First-principles data

With r2SCAN, we obtain for the (100) surface of Ni5Al3 (Pbam) (9.9 Å film) a surface energy per unit area of 2.38 J/m². Calculations on the (11-20) surface of LaNiCu2 (R3m) (6.2 Å film) with LDA yield an electron work function of 3.68 eV. Calculations on a neutral Si vacancy (V_{Si}) (site 6 of 6) in SnGe₃Si₆ (Cm, no. 8) (30-atom cell, chemical potentials of the pure elements) with vdW-DF-cx (remark: doubtful: it includes the strain energy of another functional's geometry) yield an E_form of 2.25 eV. Calculations on TlAgSnFCl₅ (Imm2, no. 44) with PBEsol yield a mean separation ⟨d⟩ between silver and its 12 closest neighbors of 3.491 Å. Calculations on a free-standing 2D crystal of WSTe (Imm2, no. 44) (1 layer thick) with optB88-vdW yield a valence band maximum below the vacuum level of 5.06 eV. Calculations on a Se-on-S substitution (Se_{S}) (site 2 of 5) in Hf₂TaS₅Te (P1, no. 1) (1/20 substitution) with r2SCAN+rVV10 (remark: doubtful: it includes the strain energy of another functional's geometry) yield a substitution energy E_sub of 0.36 eV. With MACE-MPA-0 (machine-learned potential), we obtain for a Sn-on-Ge substitution (Sn_{Ge}) (next to 3 Hf and 6 Ru) in HfRuGe (Cc, no. 9) (1/12 substitution) a substitution energy E_sub of 0.90 eV. With PBEsol, we obtain for a free-standing 2D crystal of In₄TeSe₂S a formation enthalpy of -0.42 eV/atom. With HSE06, we obtain for an Y₂Ni₆B(111) slab (Fm-3m, no. 225) (film thickness 8.9 Å) a computed VBM–CBM gap of 0.00 eV. With r2SCAN, we obtain for Ti₄RhPd (P4/mmm, no. 123) an a-axis lattice constant of 3.064 Å, a unit-cell edge length c of 9.953 Å, a ρ_calc of 7.124 g/cm³, a nearest-neighbor distance averaged over all atoms of 2.706 Å and a closest atom–atom distance of 2.683 Å. Calculations on Mg₄Bi₃ (I-43d, no. 220) with r2SCAN+SOC yield a D(E) averaged from about 0.4 eV below to about 0.4 eV above E_F of 0.394 states/eV per atom. Calculations on Cu substituting for Ag in SrAg2GaGe (I4mm) (1 in 10) with PET-OMat-S (machine-learned potential) yield a substitution energy E_sub of 0.09 eV. With r2SCAN, we obtain for a Cd₂STe(11-20) slab (R3m, no. 160) (film thickness 4.4 Å) a valence band maximum below the vacuum level of 5.92 eV. With TM, we obtain for In₂Ga₂ZnCuO₈ (Pm, no. 6) a D(E) averaged from about 0.4 eV below to about 0.4 eV above E_F of 0.124 states/eV per atom, an electron spin polarization in an energy window around E_F of -89.65 % and a maximum spin magnetic moment on a single atom of 0.649 Bohr magnetons. Calculations on a Si-on-Bi substitution (Si_{Bi}) (site 1 of 3) in Bi₃InSe₆ (Cm, no. 8) (1/9 substitution) with PET-OMat-S+D3(BJ) (machine-learned potential) yield a substitution energy E_sub of 0.81 eV. Calculations on KNa4I5 (I4/mmm) with HSE06 yield a computed minimum direct energy gap of 4.580 eV. Calculations on a (111)-oriented film of ThPb₃ (thickness ≈ 11 Å) with LDA yield a D(E) averaged from about 0.2 eV below to about 0.2 eV above E_F of 0.811 states/eV per atom. With HSE06, we obtain for a Zr₂Co₂Sn(100) slab (Cmmm, no. 65) (film thickness 5.8 Å) (remark: doubtful: it includes the strain energy of another functional's geometry) a surface energy per unit area of 1.95 J/m². Calculations on TaSn₂ (P3₁12, no. 151) with PBEsol yield a D(E) averaged from about 0.4 eV below to about 0.4 eV above E_F of 0.425 states/eV per atom. Calculations on a TiRhGe(11-20) slab (P6₃/mmc, no. 194) (film thickness 8.6 Å) with HSE06 yield a D(E) averaged from about 0.2 eV below to about 0.2 eV above E_F of 0.535 states/eV per atom. Calculations on a Ti₈C₂N(001) slab (C2/m, no. 12) (film thickness 4.5 Å) with PBEsol yield a surface energy per unit area of 2.05 J/m². Calculations on a CaFeIrP₂(100) slab (I-4m2, no. 119) (film thickness 3.9 Å) with PBEsol (remark: doubtful: the cells may differ in a second way, such as a distortion that only some of them made, so their differences needn't come from the stated change) yield an electron work function of 4.00 eV. Calculations on a Co-on-Si substitution (Co_{Si}) in Zr₂Si (I4/mcm, no. 140) (1/8 substitution) with r2SCAN yield a substitution energy E_sub of 2.62 eV. With MS2, we obtain for HfZr₅Au₂N₂ (I4/mmm, no. 139) a D(E) averaged from about 0.4 eV below to about 0.4 eV above E_F of 0.642 states/eV per atom. With v2-sregTM, we obtain for a LaIrAuGa₂(100) slab (P4/nmm, no. 129) (film thickness 6.4 Å) a D(E) averaged from about 0.2 eV below to about 0.2 eV above E_F of 0.584 states/eV per atom. Calculations on Cd₅HgSe₆ (R3, no. 146) with r2SCAN yield an a-axis lattice constant of 7.525 Å and a unit-cell edge length c of 42.56 Å. With MACE-MPA-0 (machine-learned potential), we obtain for B₃AlNAs₃ (Amm2, no. 38) a VRH shear modulus G of 59.97 GPa, a Young's modulus (Voigt–Reuss–Hill average) of 157.0 GPa, a maximum zone-centre vibrational frequency of the computational cell of 550.0 cm^-1, a Poisson's ratio (Voigt–Reuss–Hill average) of 0.309, a longitudinal sound speed in the polycrystalline material of 6.861 km s⁻¹ and a transverse wave speed c_T in a polycrystalline solid of 3.605 km s⁻¹. With HISS, we obtain for an YMnC₂(11-20) slab (P6₃/mmc, no. 194) (film thickness 5.0 Å) (remark: doubtful: the result may have an error that comes from the set-up or the analysis) a maximum spin magnetic moment on a single atom of 3.322 Bohr magnetons. Calculations on a SrHSBr(11-20) slab (P6₃mc, no. 186) (film thickness 7.0 Å) with HSE12s yield an electron affinity (EA) of 1.85 eV. With r2SCAN+D3(BJ), we obtain for a P-on-N substitution (P_{N}) (site 2 of 3) in Nb₃CN₂ (P-6m2, no. 187) (1/16 substitution) a D(E) averaged from about 0.4 eV below to about 0.4 eV above E_F of 0.399 states/eV per atom. With PBEsol, we obtain for Pb substituting for Sn in CaPd2Sn (P63/mmc) (1 in 8) a substitution energy E_sub of 0.76 eV. Calculations on the (001) surface of K2CdSnS4 (I-42m) (6.7 Å film) with HSE06 yield a computed VBM–CBM gap of 1.59 eV. As measured, bulk K2CdSnS4 (monoclinic) has a band gap of 2.2 eV.